According to DFT-r2SCAN, Pd2 Sc1 Y1 [P4/mmm] has a heat of formation of -0.87 eV/atom.

According to r2SCAN+rVV10, Bi2 Te3 [Fmm2] has a valence band DOS mass of 0.47 m_e, an effective density of states in the valence band at 300 K of 8.2e+18 per cm³ and an energy spacing of the two uppermost valence bands of 0.61 eV.

According to DFT-r2SCAN, Cu1 K1 Se1 [P6₃/mmc] has an electron mass m* in the basal (ab) plane of 0.10 m_e and an electron effective mass along c of 0.46 m_e.

At the DFT-r2SCAN level, Fe1 Mn1 N1 Zn1 [R3m] shows a N(E_F) of 0.50 per eV per atom.

According to DFT-r2SCAN, CmCu₂P₂ [P-3m1] has an absolute local spin moment on curium including SOC of 6.48 Bohr magnetons and a total spin mag. moment incl. SO coupling of 6.52 μB per formula unit.

According to DFT-r2SCAN, Sb1 Sc1 Ti1 [P4/nmm] has a magnetic moment per atom of 0.00 μB/atom.

At the r2SCAN+rVV10 level, Ag1 Al2 Cl8 Rb1 [P-3] shows a V_zz at the Al nucleus of 0.033 ×10²¹ V/m², an asymmetry parameter η of the Al EFG tensor of 0.00, an Al NQCC (absolute value) of 0.117 MHz and a highest zero-field quadrupole resonance frequency of the Al nuclei of 0.035 MHz.

According to DFT-r2SCAN, Ni1 P2 [Pnnm] has a V_zz at the Ni nucleus of 1.28 ×10²¹ V/m², an asymmetry parameter η of the Ni EFG tensor of 0.10, a Ni NQCC (absolute value) of 5.01 MHz, a highest zero-field quadrupole resonance frequency of the Ni nuclei of 2.51 MHz, a V_zz at the P nucleus of 2.67 ×10²¹ V/m² and an asymmetry parameter η of the P EFG tensor of 0.47.

According to DFT-r2SCAN, La1 O6 Ta1 Ti1 [C2] has a K_0 of 127 GPa.

At the DFT-r2SCAN level, Ir2 Ni1 Si1 [I4/mcm] shows a DOS at E_F with SOC of 0.46 per eV per atom and an E_coh (SOC) of 5.92 eV/atom.

At the DFT-r2SCAN level, Cs1 F6 Rh1 Tl2 [P2₁/c] shows an occupation n_5p per Cs atom of 5.9, a centre of gravity of the occupied Cs 5p states with respect to the top of the valence band of -7.45 eV, an occupation n_6s per Tl atom of 1.9, a centre of gravity of the occupied Tl 6s states with respect to the top of the valence band of -3.44 eV, an occupation n_6p per Tl atom of 0.4 and a centre of gravity of the occupied Tl 6p states with respect to the top of the valence band of -4.26 eV.

According to r2SCAN+rVV10, C₂₀H₂₈Cl₂CoN₈O₁₂ [P-1] has an E_above_hull of 480 meV/atom, a cohesive energy of the solid of 4.41 eV/atom and a theoretical density of 1.71 g/cm3.